DFT results

At the r2SCAN level, cubic RbCsS [F4̄3m] shows a ΔH_f of -1.23 eV/atom.
According to SOGGA, LiZrPdGa [F-43m] has a ΔH_f of -0.66 eV/atom.